When an unsupported (010) nanosheet comprising 6 cationic layers of m-HfO2 (P21/c) (surface loading of 1 HCl for every 26 Å² of each face) is calculated with r2SCAN+rVV10 (remark: not checked against measurements), the bond length averaged over cation layer 1 as counted from each of the two surfaces is 2.162 Å, the bond length averaged over cation layer 2 as counted from each of the two surfaces is 2.121 Å and the bond length averaged over cation layer 3 as counted from each of the two surfaces is 2.125 Å.
We ran r2SCAN+rVV10 on an antipolar o-ZrO2 (010) film (Pbca, freestanding, 6 cation layers thick) (each surface loses 2 O per 51 Å² cell and gains 2 F per O lost, hkl referred to a 10.1 × 5.3 × 5.1 Å cell) (remark: not checked against measurements) and found that its bond length averaged over cation layer 1 as counted from each of the two surfaces is 2.095 Å, its bond length averaged over cation layer 2 as counted from each of the two surfaces is 2.149 Å and its bond length averaged over cation layer 3 as counted from each of the two surfaces is 2.150 Å.
We ran r2SCAN+rVV10 on an unsupported (011) nanosheet comprising 8 cationic layers of m-Hf0.5Zr0.5O2 (P21/c) (Hf and Zr ordered in alternating planes, 1 × (O → NH) per face per 38 Å² surface cell) (remark: not checked against measurements; sensitive to the arrangement of H) and found that its average bond length d_avg in cation layer 1 counted from the side where the vacuum level is higher is 2.086 Å, its average bond length d_avg in cation layer 2 counted from the side where the vacuum level is higher is 2.126 Å, its average bond length d_avg in cation layer 3 counted from the side where the vacuum level is higher is 2.135 Å, its average bond length d_avg in cation layer 4 counted from the side where the vacuum level is higher is 2.137 Å, its average bond length d_avg in cation layer 5 counted from the side where the vacuum level is higher is 2.137 Å and its average bond length d_avg in cation layer 6 counted from the side where the vacuum level is higher is 2.134 Å.